DFT results

| Formula | Space group | System | Method | Remark | Result |
|---|---|---|---|---|---|
| Y2Au2Bi (100) surface | P4/mbm | 3.9 Å thin film | HSE06 | - | vacuum work function 4.05 eV |
| PbBiO2F | P21/m | - | PBEsol | - | heat of formation -1.55 eV per atom |
| Sr3GeN3 | R-3 | - | MACE-MPA-0 (machine-learned potential) | - | elastic stiffness coefficient c44 33.56 GPa; Poisson's ratio (Voigt–Reuss–Hill average) 0.245; longitudinal sound velocity vl (polycrystalline) 4.778 km/s; polycrystalline transverse sound velocity 2.777 km/s; elastic-constant Debye temperature TD 343.5 K |
| ZrTi3Ni8 | Immm | - | r2SCAN | - | density of states within about 0.4 eV of the Fermi energy 0.861 states/eV per atom |
| Ba2AgZn3Sb4 | P-4m2 | Sn_Sb (site 1 of 3), doped with 12.5% tin | PBEsol | doubtful | density of states within about 0.4 eV of the Fermi energy 0.264 states/eV per atom |
| gadolinium fluoride (010) surface | Pnma | 10.4 Å thin film | N12 | - | maximum local spin moment 6.787 μ_B |
| TaMo3S7Se | P3m1 | neutral Se_S (site 3 of 7), relative to the pure elements, supercell of 48 atoms | PET-OMat-S (machine-learned potential) | doubtful: it includes the strain energy of another functional's geometry | ΔEf 0.54 eV |
| ordered CdSe0.25S0.75 | P-43m | - | PET-MAD-S 1.6+D3(BJ) (machine-learned potential) | - | ΔH_mix relative to CdS (F-43m) and CdSe (F-43m) 3.132 meV/atom |
| cobalt(II) fluorosulfate | P-3 | atomically thin sheet, number of layers: 2 | HSE06 | - | computed band-gap energy 4.93 eV |
| InAg | Pmma | - | PBEsol | - | density of states within about 0.4 eV of the Fermi energy 0.282 states/eV per atom; mixing energy relative to Ag and In in the P63/mmc structure -18.81 meV/atom |
| anti-ThCr2Si2-type La2BiO2 | - | - | SCAN+rVV10 | - | density of states within about 0.4 eV of the Fermi energy 0.161 states/eV per atom |
| epsilon-FeSi | P213 | (001) surface, 4.4 Å film | r2SCAN | - | maximum local spin moment 2.583 μ_B |
| ScZr4Se8 | R-3m | neutral Ar_i, 26 atoms per supercell | PBEsol | - | density of states within about 0.4 eV of the Fermi energy 0.394 states/eV per atom |
| LiTlCl4 | C2/m | atomically thin sheet, thickness 1 layer | r2SCAN+D3(BJ) | - | computed band-gap energy 2.82 eV |
| La5Ru2Au | Fmmm | Co_Ru, 1 out of 8 | PBEsol | - | density of states within about 0.4 eV of the Fermi energy 0.944 states/eV per atom |
| Mo3Co | Pm-3n | - | r2SCAN | - | average volume per atom 14.5 A^3/atom |
| SrPdAuAs2 (100) surface | P4/nmm | 4.5 Å thin film | r2SCAN+rVV10 | - | surface energy σ 0.86 J/m² |
| Ir4Co5 | - | (110) film, about 11 Å thick ({100} on the underlying cubic axes) | HSE06 | - | computed band-gap energy 0.00 eV |
| HfTiGe2O8 | Imm2 | - | r2SCAN | - | average volume per atom 10.4 A^3/atom |
| stannite Cu2HgSnTe4 | - | Pd_Sn, 1 out of 4 | HSE06 | doubtful: a missing or small moment may come from starting with too little spin, or none | computed energy of the lowest unoccupied state relative to the highest occupied state 0.000 eV |
| Cr5BSi3 | P63/mcm | Ge substituting for Si, 1 in 12 | PBEsol+DMFT | - | largest local d moment surviving at long times in the paramagnet 0.486 μ_B; maximum instantaneous local moment of a d shell 1.935 μ_B |
| CoNiAl6 | R3m | (11-20) surface, 4.1 Å film | r2SCAN | - | surface energy σ 1.31 J/m² |
| ScCuOS | R-3m | - | HSE06 | - | conduction-band effective mass 1.21 m_e |
| TiFeO4 | I-4m2 | Co_Fe, 1 out of 5 | LDA | - | density of states within about 0.4 eV of the Fermi energy 0.474 states/eV per atom; DOS spin polarization near EF -49.11 %; net spin magnetisation per cell 12.42 μ_B; maximum local spin moment 2.469 μ_B |